[ωB97M-V//r2SCAN+rVV10] α-cristobalite SiO2(101) with 4.9 single silanols per nm², etch step (*O)2ZrF2 + HF(g) → (*O)ZrF3···*OH (HF adding across the Zr-O back bond; once the site has reacted with 1 HF; Zr in place of the reacting Si atom; the site also has a dative bond to *OH), 1.63 nm² cell (remark: not checked against measurements): adsorption energy before reaction (negative if bound) = -0.62 eV, reaction energy referenced to the separated reactants = -0.73 eV, reaction energy ΔE = E(product) − E(separated reactants), most favorable site found = -0.83 eV
[rev-vdW-DF2//r2SCAN+rVV10] otherwise H-covered Si(111), reaction Si2H6(g) → Si2H5* + H* (dissociative adsorption) at two neighbouring top atoms (bare Si and bare Si), 1.15 nm² cell (remark: not checked against measurements): adsorption energy before reaction (negative if bound) = -0.53 eV, energy of reaction, from isolated reactants to product = -2.63 eV